Compound, Case, Functional, Remark, Nuclear quadrupole coupling constant C_Q of ¹⁷O [MHz]
amorphous 5:1:6 indium-gallium-zinc oxide, "O atom (bonded to 3 In and 1 Ga; 3.44 Å from the defect) at an O vacancy (charge 0; the missing O was bonded to 1 In, 1 Ga and 2 Zn; nearest metals Ga at 1.7 Å, In at 1.8 Å, Zn at 1.9 Å, Zn at 2.8 Å and Zn at 2.9 Å)", LAK on r2SCAN geometries, "such values missed their lab check; a learned potential made the glass; the sign means little, as η is near 1", -1.44
amorphous In-Ga oxide (In:Ga = 2:1), "O atom (bonded to 2 In and 1 Ga; 3.28 Å from the defect) at an O vacancy (charge 0; the missing O was bonded to 1 In and 2 Ga; nearest metals In at 1.7 Å, Ga at 1.8 Å, Ga at 2.5 Å, Ga at 3.3 Å and In at 3.4 Å)", HSE06 on r2SCAN geometries, such values missed their lab check; a learned potential made the glass; includes a lasting rearrangement of the glass, 6.24